Computed values

r2SCAN+SOC predicts that a neutral lanthanum-site vacancy (V(La)) in La3ScO (space group No. 221) (35 atoms per supercell) has an electronic DOS in a window of about ±0.4 eV centered on the Fermi energy of 1.007 states/eV per atom.

GW (G0W0@r2SCAN) gives BeTlBr3 (space group No. 12) a computed Eg^dir of 5.906 eV.

r²SCAN predicts that the (110) surface of Au5Ag4Al (space group P4/mmm) (8.3 Å film) has an average nearest-neighbor distance of 2.785 Å, an extent of the slab's atomic coordinates along the surface normal of 6.936 Å and a minimum atomic pair distance r_min of 2.610 Å.

HSE gives Hf2Ta2C3 (space group No. 2) an electronic DOS in a window of about ±0.4 eV centered on the Fermi energy of 0.225 states/eV per atom.

r²SCAN predicts that the (110) surface of CrMn2Ga (space group P4/mmm) (6.0 Å film) (remark: doubtful) has an average nearest-neighbor distance of 2.617 Å, an extent of the slab's atomic coordinates along the surface normal of 5.023 Å and a minimum atomic pair distance r_min of 2.541 Å.

vdW-DF2 gives magnesium substituting for zinc (Mg(Zn)) (next to 3 Pt and 5 Zn) in Ca3Pt4Zn7 (space group No. 2) (1 in every 14 substituted) an electronic DOS in a window of about ±0.4 eV centered on the Fermi energy of 0.382 states/eV per atom.

DFT-LDA gives gold substituting for magnesium (Au(Mg)) (13-fold site) in Mg6RhAg (space group No. 12) (1 in every 24 substituted) (remark: doubtful: it includes the strain energy of another functional's geometry) a substitution energy of -0.37 eV.

SG4 predicts that the (100) facet of TaNi2Al5 (space group No. 139) (film 7.9 angstroms in thickness) has an electron work function of 4.38 eV.

PET-OMat-S (machine-learned potential) predicts that PuBr3 (space group Cmcm) (remark: doubtful: it includes the strain energy of another functional's geometry) has a formation enthalpy of -1.74 eV atom⁻¹. When it is measured, the formation enthalpy is -187.8 kcal/mol, or -2.036 eV/atom (298 K).

HISS predicts that a (010)-oriented film of Ba4Ag2N (~12 Å thick, indexed on the ordered crystal's axes, outermost Ba replaced by Ca) has a computed E_gap of 0.00 eV.

MACE-MPA-0 (machine-learned potential) predicts that ordered Si0.5Sn0.5 (space group No. 58) has a formation enthalpy of 0.13 eV atom⁻¹.

HSE gives the (11-20) surface of MnNiF6 (space group R-3) (4.9 Å film) a largest atomic spin magnetic moment of 3.309 Bohr magnetons.

N12 predicts that Ga substituting for Al (site 4 of 4) in Pt3Ni4Al7 (space group P4/mmm) (14.3% Ga) has an electronic DOS in a window of about ±0.4 eV centered on the Fermi energy of 0.397 states/eV per atom.

DFT-LDA predicts that cadmium substituting for gallium (Cd(Ga)) (site 2 of 2) in In3Ga2AsSb4 (space group No. 5) (1 in every 6 substituted) (remark: doubtful: it includes the strain energy of another functional's geometry) has a substitution energy of 0.51 eV.

HSE predicts that a neutral germanium-on-niobium antisite defect (Ge(Nb)) (site 1 of 2) in Nb4GeSe8 (space group No. 2) (26-atom cell, chemical potentials of the pure elements) (remark: doubtful: it includes the strain energy of another functional's geometry) has an energy of formation of 3.85 eV.

HSE gives the (110) facet of V2MoMn (space group No. 225) (film 8.3 angstroms in thickness) (remark: doubtful: it includes the strain energy of another functional's geometry) a surface energy σ of 3.17 J/m^2.

PET-OMat-S (machine-learned potential) gives selenium substituting for sulfur (Se(S)) (site 1 of 2) in SrCa5S6 (space group No. 12) (1 in every 18 substituted) a substitution energy of 0.33 eV.

r2SCAN+SOC predicts that neutral interstitial carbon (C(i)) in Ta4WC2N3 (space group No. 156) (40 atoms per supercell) (remark: doubtful: the average over energy may be far from the value at the Fermi level itself, and can even change the other way) has an electronic DOS in a window of about ±0.4 eV centered on the Fermi energy of 0.241 states/eV per atom.

optB88-vdW predicts that the (001) facet of Ir2Rh (space group No. 141) (film 17.2 angstroms in thickness) has a computed E_gap of 0.00 eV.

HSE06+D3 gives SnSSe (space group No. 10) a cell parameter a of 6.283 Å, a lattice parameter b of 3.733 Å, a c of 12.91 Å, a crystal density of 5.038 g/cm³, an average nearest-neighbor distance of 2.606 Å and a lattice angle β of the conventional cell of 90.61 degrees.

DFT-LDA predicts that carbon substituting for phosphorus (C(P)) (site 1 of 2) in MgSb2P2O10 (space group No. 1) (1 in every 6 substituted) has a net μ_spin per cell of 1 Bohr magnetons and a largest atomic spin magnetic moment of 0.406 Bohr magnetons.

GGA-PBEsol predicts that the (110) facet of CaCoTeO5 (space group No. 15) (film 10.1 angstroms in thickness) has a CBM depth below vacuum of 4.38 eV.

GGA-PBEsol gives neutral interstitial gallium (Ga(i)) in ordered BaIn2.5Ga1.5 (space group No. 115) (30 atoms per supercell) an electronic DOS in a window of about ±0.4 eV centered on the Fermi energy of 0.363 states/eV per atom.

GGA-PBEsol gives HfV3Co4Si4 (space group No. 6) a formation enthalpy of -0.71 eV atom⁻¹.